Computed values

PBEsol+DMFT gives NbP2 (C2/m) a largest long-lived d-shell local moment in the paramagnetic state of 0.053 μB, a highest instantaneous on-site magnetic moment of the d electrons of 1.696 μB and a quasiparticle mass enhancement factor m*/mb of 1.045. PBEsol+DMFT predicts that ScMnNi4 (F-43m) has a largest long-lived d-shell local moment in the paramagnetic state of 3.786 μB and a highest instantaneous on-site magnetic moment of the d electrons of 3.893 μB. PBEsol+DMFT predicts that FeCoNi2 (P4/mmm) (+2% biaxial strain in the (001) plane, other dimensions held) has a largest long-lived d-shell local moment in the paramagnetic state of 2.479 μB and a highest instantaneous on-site magnetic moment of the d electrons of 2.725 μB. PBEsol+DMFT predicts that NiCuAl2 (Fm-3m) has a largest long-lived d-shell local moment in the paramagnetic state of 0.000 μB, a highest instantaneous on-site magnetic moment of the d electrons of 0.913 μB and a quasiparticle mass enhancement factor m*/mb of 1.062. PBEsol+DMFT gives FeB-type TiSi a largest long-lived d-shell local moment in the paramagnetic state of 0.000 μB, a highest instantaneous on-site magnetic moment of the d electrons of 1.638 μB and a quasiparticle mass enhancement factor m*/mb of 1.137. PBEsol+DMFT predicts that SrMn2P2 (Fmmm) has a largest long-lived d-shell local moment in the paramagnetic state of 1.325 μB, a highest instantaneous on-site magnetic moment of the d electrons of 2.295 μB and a quasiparticle mass enhancement factor m*/mb of 2.840. PBEsol+DMFT predicts that TlCoCl3 (P6_3/mmc) (biaxial ε∥ = -0.8%, (10-10) plane) has a largest long-lived d-shell local moment in the paramagnetic state of 2.836 μB and a highest instantaneous on-site magnetic moment of the d electrons of 2.866 μB. PBEsol+DMFT gives Ni2S (Cmcm) a largest long-lived d-shell local moment in the paramagnetic state of 0.148 μB, a highest instantaneous on-site magnetic moment of the d electrons of 1.045 μB and a quasiparticle mass enhancement factor m*/mb of 1.531. PBEsol+DMFT predicts that ZrHf2Mo (P4/mmm) has a largest long-lived d-shell local moment in the paramagnetic state of 0.212 μB, a highest instantaneous on-site magnetic moment of the d electrons of 1.740 μB and a quasiparticle mass enhancement factor m*/mb of 1.055. PBEsol+DMFT predicts that TaNbSi3C5 (P3m1) (pressurized to 1.5 GPa) has a largest long-lived d-shell local moment in the paramagnetic state of 0.079 μB, a highest instantaneous on-site magnetic moment of the d electrons of 1.626 μB and a quasiparticle mass enhancement factor m*/mb of 1.025. PBEsol+DMFT gives Sr2TiNbO6 (I4/m) a largest long-lived d-shell local moment in the paramagnetic state of 0.137 μB, a highest instantaneous on-site magnetic moment of the d electrons of 1.432 μB and a quasiparticle mass enhancement factor m*/mb of 1.230. PBEsol+DMFT gives TaRh2Zn (Pmmm) a largest long-lived d-shell local moment in the paramagnetic state of 0.045 μB, a highest instantaneous on-site magnetic moment of the d electrons of 1.193 μB and a quasiparticle mass enhancement factor m*/mb of 1.058. PBEsol+DMFT gives NaNiTiS4 (Cm) (pressurized to 2.5 GPa) a largest long-lived d-shell local moment in the paramagnetic state of 0.169 μB, a highest instantaneous on-site magnetic moment of the d electrons of 1.409 μB and a quasiparticle mass enhancement factor m*/mb of 1.191. PBEsol+DMFT gives NbW2Mo (Fm-3m) a largest long-lived d-shell local moment in the paramagnetic state of 0.000 μB, a highest instantaneous on-site magnetic moment of the d electrons of 1.736 μB and a quasiparticle mass enhancement factor m*/mb of 1.039. PBEsol+DMFT gives CoV2O6 (C2/m) a largest long-lived d-shell local moment in the paramagnetic state of 2.749 μB and a highest instantaneous on-site magnetic moment of the d electrons of 2.807 μB. PBEsol+DMFT predicts that hexagonal MoP has a largest long-lived d-shell local moment in the paramagnetic state of 0.049 μB, a highest instantaneous on-site magnetic moment of the d electrons of 1.715 μB and a quasiparticle mass enhancement factor m*/mb of 1.091.